DFT results

PBEsol predicts that GaMn (#198) (remark: without LO-TO splitting) has a maximum zone-center phonon frequency (no LO-TO splitting) of 297 cm-1.